Simulation summary

GaCoRhHf (No. 216), (110) face, thickness t = 4.3 Å by PBEsol → mean density of states in a window of roughly ±0.2 eV centred on E_F 0.540 states/eV per atom, maximum local spin moment 0.000 μB
SrCo2Ga2 (P4/nmm), (100) surface, 6.2 Å film by r2SCAN → mean density of states in a window of roughly ±0.2 eV centred on E_F 0.553 states/eV per atom, electron spin polarization in an energy window around E_F -21.13 %, maximum local spin moment 1.618 μB